According to DFT-r2SCAN, a neutral C interstitial in Ti2C [Fd-3m] (24-atom cell) has a maximum atomic displacement in the host lattice of 0.065 angstrom.
According to DFT-HSE06, a (100)-cut slab of barium zinc titanium selenide BaZnTiSe₄ (≈12-Å-thick layer with the outermost Se substituted by S, indices in the ordered crystal's lattice basis) has a conduction band minimum below the vacuum level of 3.57 eV.
At the DFT-HSE06 level, a (010) slab of monoclinic Sr₆S₅Se [C2/m] (film 12.7 angstroms in thickness) shows a conduction band minimum below the vacuum level of 1.62 eV.
According to DFT-PBEsol, the (010) surface of Ti2NbSn [Cmcm] (9.6 Å film) has a work function φ of 4.53 eV.
At the DFT-r2SCAN level, a Co substitutional on Cr in cubic Cr-Ir compound CrIr₇ [Fm-3m] (1 out of 4) shows a unit cell dimension a of 7.652 angstrom, a mean dopant–neighbour distance over the 12 closest atoms of 2.714 angstrom and a change in cell volume per atom of -0.321 %.
According to HSE12, a (101) slab of tetragonal Ni-Au-In compound NiAuIn₄ [P4/mmm] (film 3.7 angstroms in thickness) has a calculated Eg of 0.00 eV.
According to DFT-HSE06, a neutral S vacancy (site 1 of 4) in Ca2GeS4 [P21] (28-atom cell, from the pure elements) has a defect formation enthalpy ΔHf of 1.98 eV.
At the DFT-HSE06 level, a neutral Au vacancy (next to 2 Au, 4 Mg and 6 Pd) in Mg2Pd5Au5 [C2/m] (36-atom cell, from the pure elements) (remark: doubtful: it includes the strain energy of another functional's geometry) shows a defect formation enthalpy ΔHf of 1.39 eV.
According to DFT-r2SCAN, Sn4Si3C [Cm] has a cell volume per atom of 24.4 Å³/atom.
At the rev-vdW-DF2 level, a Cr substitutional on Ga (site 1 of 2) in ε-GaSe (1 out of 16) (remark: doubtful) shows a substitution energy E_sub of 1.83 eV.
At the GAM level, orthorhombic Mn-Fe-Co compound MnFe₄Co₂ [Fmm2] shows a density of electronic states g(E) within roughly 0.4 eV on either side of the Fermi level of 0.941 states/eV per atom, a degree of spin polarisation around EF of -14.51 % and a highest spin magnetic moment among all atomic sites of 2.731 Bohr magnetons.
According to DFT-HSE06, an Ir substitutional on Pt in orthorhombic hafnium platinum silicide HfPtSi [Pnma] (1 out of 8) has a substitution energy E_sub of 0.06 eV.
According to PET-MAD-S 1.6 (machine-learned potential), rhombohedral francium lutetium sulfide FrLuS₂ [R-3m] has a cell volume per atom of 28.7 Å³/atom.
According to DFT-PBEsol, Ti6InGaSe [F-43m] has a transverse sound velocity vt of the polycrystalline aggregate of 2.714 km/s and a θD from the mean sound velocity of 346.9 K.
According to r2SCAN+D3(BJ), a vanadium substitutional on Ta in trigonal hafnium tantalum tin selenide HfTaSnSe₆ [P3m1] (1 out of 4) (remark: doubtful: the cell may not be fully relaxed) has a density of electronic states g(E) within roughly 0.4 eV on either side of the Fermi level of 0.180 states/eV per atom.
According to vdW-DF2, trigonal WNb₂Si₃C₆ [P3m1] has a density of electronic states g(E) within roughly 0.4 eV on either side of the Fermi level of 0.321 states/eV per atom.
According to PET-OMat-S (machine-learned potential), trigonal Nb₆CN₂ [P-31m] has a Voigt–Reuss–Hill shear modulus of 96.70 GPa, a VRH-averaged elastic modulus E of 254.7 GPa, an elastic tensor component C11 of 341.9 GPa, an elastic tensor component C12 of 166.8 GPa, an elastic tensor component C13 of 178.2 GPa and an elastic tensor component C33 of 359.7 GPa.
At the DFT-PBEsol level, a neutral N interstitial defect in hexagonal calcium platinum boride CaPt₃B [P-6m2] (30-atom cell, chemical potentials of the pure elements) shows a defect formation enthalpy ΔHf of 1.94 eV.
According to DFT (LDA), Cu3AgCd2Ge2Se4Te4 [P1] (remark: doubtful: it includes the strain energy of another functional's geometry) has a formation enthalpy of -0.08 eV per atom.
According to DFT-HSE06, normal spinel V₂ZnO₄ (remark: not the ground state) has a density of electronic states g(E) within roughly 0.4 eV on either side of the Fermi level of 0.005 states/eV per atom and a highest spin magnetic moment among all atomic sites of 1.659 Bohr magnetons. Measurements on it find an ordered moment of 0.8 μB (for V).
According to PET-OMat-S (machine-learned potential), monoclinic Fe-Ir-Ni compound Fe₂Ir₅Ni₂ [C2/m] (remark: not the ground state) has a cell volume per atom of 13.3 Å³/atom.
At the DFT-PBEsol level, a (100) slab of tetragonal MgSeO₄ [I-4] (film 10.8 angstroms in thickness) shows a VBM depth below vacuum of 8.46 eV.
According to DFT-PBEsol, the (001) surface of Ir5Rh4 [Immm] (11.4 Å film) has a surface energy γ of 3.22 J/m².
At the DFT-PBEsol level, a (101)-cut slab of Pd-Ag-Cu compound Pd₂AgCu₃ (film thickness ~8 Å, {310}-oriented with respect to the parent cubic axes, Li in place of the outermost Cu) shows an avg. NN distance rNN of 2.545 angstrom, a vertical distance between the top and bottom atoms of 7.695 angstrom and a nearest-neighbor distance between a substituted site and the rest of the film of 2.520 angstrom.
According to PET-OMAD-S (machine-learned potential), a (001) slab of orthorhombic strontium copper sulfide SrCuS₂ [Cmcm] (film 6.8 angstroms in thickness) has a surface energy γ of 0.67 J/m².
According to DFT-HSE06, Bi2Si3O8Br [P1] (far pair) has a calculated largest Eg near the Fermi energy of 2.604 eV and a calculated energy of the lowest unoccupied state relative to the highest occupied state of 2.604 eV.
According to PBEsol+SOC, trigonal sodium uranium fluoride Na₂UF₆ [P321] (remark: doubtful: the moment doesn't fit the electron count, so bands are partly filled on this k-mesh) has a highest spin magnetic moment among all atomic sites of 1.570 Bohr magnetons and a maximum absolute local orbital moment of 2.868 Bohr magnetons.
At the DFT-r2SCAN level, a (100) slab of tetragonal In₂CuAsS₂ [I-4m2] (film 4.1 angstroms in thickness) shows a conduction band minimum below the vacuum level of 4.09 eV.
At the rigid-ion Morse (force field) level, monoclinic Mg₈Si₃GeO₁₆ [Pm] shows a transverse sound velocity vt of the polycrystalline aggregate of 4.152 km/s and a θD from the mean sound velocity of 625.2 K.
According to vdW-DF, a W substitutional on Mo in orthorhombic zirconium molybdenum silicide ZrMoSi [Pnma] (x_W = 12.5%) has a density of electronic states g(E) within roughly 0.4 eV on either side of the Fermi level of 0.473 states/eV per atom.
At the DFT-r2SCAN level, a (11-20) slab of rhombohedral titanium silver sulfide Ti₃AgS₆ [R-3] (film 8.8 angstroms in thickness) shows a surface energy γ of 0.52 J/m².
At the DFT-HSE06 level, a neutral vacant Al site (next to 6 Al, 3 W and 3 Zr) in trigonal zirconium tungsten aluminum carbide Zr₃W₃Al₂C₄ [P3m1] (48-atom cell, chemical potentials of the pure elements) (remark: doubtful: it includes the strain energy of another functional's geometry) shows a defect formation enthalpy ΔHf of 3.55 eV.